Simulation summary

| formula | symmetry | case | theory | remark | calculated bandgap energy [eV] | experimental value |
|---|---|---|---|---|---|---|
| orthorhombic Mn1 Ni5 Zn6 | Immm | - | HISS | - | 0.00 | - |
| orthorhombic O2 Pb1 | Pnma | - | HSE06 hybrid DFT | doubtful | 0.48 | O2 Pb1 (β, P42/mnm): optical gap 1.7 eV |
| MoCr4 | I4/m | - | HSE06 hybrid DFT | - | 0.00 | - |
| rhombohedral N1 Zr3 | R3̄c | (101̄0) surface, 8.1 Å thick film | HSEsol | - | 0.00 | - |